Calculated properties

## Ni<sub>2</sub>CaSi (P6<sub>3</sub>/mmc)
RPBE + Boltzmann transport results
remark: the same calculation in r2SCAN missed its lab check
electron mean free path λ along a at 295 K, from the ρλ product and the phonon-limited resistivity: 8.28 nm
phonon-limited electron mean free path at 295 K along the c axis, calculated as ρλ divided by the phonon-limited resistivity: 6.96 nm
current-weighted average electronic mean free path in the a direction at 295 K: 8.75 nm
current-weighted electron mean free path along the c axis at 295 K: 9.03 nm

## In<sub>3</sub>Ni<sub>2</sub> (P-3m1)
PBEsol + Boltzmann transport results
remark: the same calculation in r2SCAN missed its lab check
electron mean free path λ along a at 295 K, from the ρλ product and the phonon-limited resistivity: 19.5 nm
phonon-limited electron mean free path at 295 K along the c axis, calculated as ρλ divided by the phonon-limited resistivity: 20.2 nm
current-weighted average electronic mean free path in the a direction at 295 K: 20.8 nm
current-weighted electron mean free path along the c axis at 295 K: 21.8 nm

## Heusler InCu<sub>2</sub>Lu (Fm-3m)
r2SCAN + Boltzmann transport results
remark: this method missed its lab check
electron mean free path at 295 K, ρλ/ρ<sub>ph</sub>: 9.81 nm
current-weighted mean electron scattering length λ<sub>mfp</sub> at 295 K: 10.6 nm

## cubic Laves phase CaAl<sub>2</sub>
r2SCAN + Boltzmann transport results
remark: this method missed its lab check
electron mean free path at 295 K, ρλ/ρ<sub>ph</sub>: 11.8 nm
current-weighted mean electron scattering length λ<sub>mfp</sub> at 295 K: 12.3 nm